formula  space group  system  method  result
BaSrHgAs₂  P3m1, No. 156  +4.5% strain applied along the [1-100] axis  PET-MAD-S 1.6 (machine-learned potential)  total energy per atom referenced to zero strain 8.398 meV atom⁻¹; uniaxial tensile stress (negative in compression) 1.898 GPa
Ta₆CN₅  P2/m, No. 10  3 GPa  DFT-PBE  density of states within about 0.4 eV of the Fermi energy 0.386 states/eV per atom